Simulation summary

Calculations on LaZn2GaAl [Imm2, #44] with MACE-MPA-0 (machine-learned potential) yield a shear modulus (Hill average) of 44.72 GPa, a Young's modulus (Hill average) of 110.8 GPa, a Poisson's ratio (Hill average) of 0.239, a longitudinal speed of sound in a polycrystal of 4.640 km/s, a transverse speed of sound in a polycrystal of 2.719 km/s and an elastic Debye temperature of 330.0 K. Calculations on Co3Au3In2 [Pm, #6] with MACE-MPA-0 (machine-learned potential) yield a shear modulus (Hill average) of 24.42 GPa, a Young's modulus (Hill average) of 67.76 GPa, a Poisson's ratio (Hill average) of 0.387, a longitudinal speed of sound in a polycrystal of 3.225 km/s, a transverse speed of sound in a polycrystal of 1.382 km/s and an elastic Debye temperature of 183.8 K. Calculations on Sc3MoCo4 [P4/mmm] with SevenNet-0 (machine-learned potential) yield a shear modulus (Hill average) of 22.80 GPa, a Young's modulus (Hill average) of 64.87 GPa, an elastic constant C11 of 158.7 GPa, an elastic constant C12 of 139.2 GPa, an elastic constant C13 of 122.2 GPa and an elastic constant C33 of 174.7 GPa. With PET-OMAD-S (machine-learned potential), we obtain for CaLaAuCu [F-43m, #216] a shear modulus (Hill average) of 21.93 GPa, a Young's modulus (Hill average) of 58.48 GPa, an elastic constant C11 of 83.96 GPa, an elastic constant C12 of 45.72 GPa, an elastic constant C44 of 24.03 GPa and a Poisson's ratio (Hill average) of 0.333. Calculations on BaCaNi2Si2 [P4mm, #99] with MACE-MPA-0 (machine-learned potential) (remark: doubtful: it relaxed to a cell whose proportions differ from the given one's by over 8%) yield a shear modulus (Hill average) of 23.61 GPa, a Young's modulus (Hill average) of 57.64 GPa, an elastic constant C11 of 106.3 GPa, an elastic constant C12 of 5.13 GPa, an elastic constant C13 of 21.56 GPa and an elastic constant C33 of 33.95 GPa. With MACE-MPA-0 (machine-learned potential), we obtain for SrBa4O5 [C2/m, #12] a shear modulus (Hill average) of 36.68 GPa, a Young's modulus (Hill average) of 92.39 GPa, a Poisson's ratio (Hill average) of 0.260, a longitudinal speed of sound in a polycrystal of 4.464 km/s, a transverse speed of sound in a polycrystal of 2.544 km/s and an elastic Debye temperature of 305.1 K. With SevenNet-l3i5 (machine-learned potential), we obtain for Cr4IrCoSi2 [P-4m2, #115] a shear modulus (Hill average) of 74.28 GPa, a Young's modulus (Hill average) of 203.5 GPa, an elastic constant C11 of 395.3 GPa, an elastic constant C12 of 143.3 GPa, an elastic constant C13 of 239.5 GPa and an elastic constant C33 of 311.6 GPa. With PET-OMat-S (machine-learned potential), we obtain for Rh5Ni [P4/mmm, #123] a shear modulus (Hill average) of 128.2 GPa, a Young's modulus (Hill average) of 325.4 GPa, an elastic constant C11 of 420.0 GPa, an elastic constant C12 of 119.7 GPa, an elastic constant C13 of 175.3 GPa and an elastic constant C33 of 333.2 GPa.